Crystal, Case, Functional, Remark, Polar cation–anion off-centring along the film normal in cation layer 1 [Å], Polar cation–anion off-centring along the film normal in cation layer 2 [Å], Polar cation–anion off-centring along the film normal in cation layer 3 [Å], Polar cation–anion off-centring along the film normal in cation layer 4 [Å], Polar cation–anion off-centring along the film normal in cation layer 5 [Å], Polar cation–anion off-centring along the film normal in cation layer 6 [Å]
a shorted capacitor of wurtzite Al0.67Sc0.33N (0001) on Pt(111) and under Hf-ended HfN(111), "8 cation planes thick, ordered alloy with zigzag chains of the rarer cation, fcc Pt and rock-salt HfN strained to fit the film, abrupt single-domain model, polarized away from the top interface, planes counted from the interface that the polarization points away from", r2SCAN+rVV10, not checked against measurements, 0.54, 0.54, 0.54, 0.54, 0.54, 0.54
"Ru/o-HfO₂/Ru stack in short circuit ((111)-oriented Pca2_1 film, (0001)-oriented metal)", "6 cation planes thick, hcp Ru strained to fit the film, abrupt single-domain model, polarization counted from cubic fluorite, with 1/2 N added for each outermost cation at its top interface, polarized toward the top interface, planes counted from the interface that the polarization points away from", r2SCAN+rVV10, not checked against measurements, 0.16, 0.19, 0.19, 0.18, 0.19, 0.22
shorted thin-film capacitor of wurtzite-structured Al₀.₆₇Sc₀.₃₃N(0001) with Ti-terminated TiN(111) as top and bottom electrodes, "8 cation planes thick, ordered alloy with zigzag chains of the rarer cation, rock-salt TiN strained to fit the film, abrupt single-domain model, polarized from bottom to top, with one N moved from the film's outermost layer into the electrode at the top interface, one per 55 Å², neutral cell, planes counted from the interface that the polarization points away from", r2SCAN+rVV10, not checked against measurements; the electrode is strained by up to 5.6%, 0.62, 0.51, 0.52, 0.52, 0.53, 0.52
"short-circuited metal-insulator-metal stack (metal: W(110), insulator: wurtzite Al₀.₆₇Sc₀.₃₃N(0001))", "8 cation planes thick, ordered alloy with zigzag chains of the rarer cation, bcc W strained to fit the film, abrupt single-domain model, polarized from bottom to top, with one N moved from the film's outermost layer into the electrode at the bottom interface, one per 83 Å², neutral cell, planes counted from the interface that the polarization points away from", r2SCAN+rVV10, not checked against measurements, 0.48, 0.51, 0.51, 0.52, 0.52, 0.52